Computed values

r2SCAN+U gives triclinic Ca3TiO4 in P-1 a computed band gap of 0.55 eV.

r2SCAN+U predicts that triclinic Zn2FeV3O11 in P-1 has a heat of formation of -2.11 eV per atom.

DFT (r2SCAN) predicts that HfNb2S in P4/nmm has a mass per unit volume of 8.96 g/cc, an energy of cohesion of 6.32 eV per atom and a density of states at the Fermi level of 0.72 per eV per atom.

DFT (r2SCAN) gives orthorhombic Mn3CoGa2 in Cmmm a mass per unit volume of 7.37 g/cc, an energy of cohesion of 3.60 eV per atom and a density of states at the Fermi level of 0.325 per eV per atom.

DFT (r2SCAN) predicts that orthorhombic KBaNbMoO6 in Fddd has a mass per unit volume of 5.87 g/cc, a decomposition energy ΔE_d (compound minus competing phases) of 0 meV atom⁻¹, an energy of cohesion of 5.92 eV per atom and a density of states at the Fermi level of 0.11 per eV per atom.

r2SCAN+U predicts that triclinic MgScTaO5 in P-1 has a heat of formation of -3.44 eV per atom.

r2SCAN+rVV10 gives tetragonal BaMnCuAsTe in P4/nmm a heat of formation of -0.91 eV per atom.

r2SCAN+rVV10 predicts that monoclinic ScTi4P5 in C2/c has an average volume per atom of 16.0 A^3/atom.

DFT (r2SCAN) predicts that a (110)-oriented tetragonal scandium arsenate surface in I41md has an E_vac − E_VBM of 7.26 eV.

r2SCAN+rVV10 predicts that MnVSe3F in P1 has an average volume per atom of 20.2 A^3/atom.

DFT (r2SCAN) gives tetragonal Be6SiC4 in P-4m2 an average volume per atom of 7.4 A^3/atom.

DFT (r2SCAN) predicts that monoclinic Ra3SrSi2O8 in C2/c has a computed minimum direct band gap of 4.79 eV.

G₀W₀@HSE06 with spin-orbit coupling gives trigonal indium antimonide in P-3m1 (start: HSE06) a G₀W₀ margin of the topological class of 0.35 eV, an E_inv (G0W0, negative for inverted bands) of -0.35 eV and a lasting inversion energy from one-shot GW of 0.00 eV.

DFT (r2SCAN) predicts that monoclinic Sc3ZrO in Cm has a magnetic moment per atom of 0.00 μB/atom.

DFT (r2SCAN) gives Sc2RhO5 in Pmn21 a heat of formation of -2.69 eV per atom.

DFT (r2SCAN) predicts that monoclinic CaAl2HfO6 in P21/m has a heat of formation of -3.44 eV per atom.